1. β-Si3N4(0001) with 6.0 OH and 6.0 NH per nm², C atom (in C11H24HfN3; bonded to 3 H and N; one of 6 alike) of reacted HfCp(NMe2)3 (turned into C11H24HfN3 (with H from the slab, on O)), coverage 0.67 per nm²: r2SCAN on r2SCAN+rVV10 geometries (remark: the surface is metastable, as it has a lower form; other products may be lower) ground-state partial charge on C from Bader analysis 0.37 e, Bader atomic charge q(C) in the core-hole final state, hole charge counted -0.74 e, adsorbate Bader electron gain in the core-hole state (overstates charge transfer) 0.07, range of initial-state C 1s core-level shifts among like atoms (max − min) 1.00 eV